Calculations on Ca2PbO4 (Pbam) with DFT-r2SCAN yield a formation energy of -2.36 eV/atom.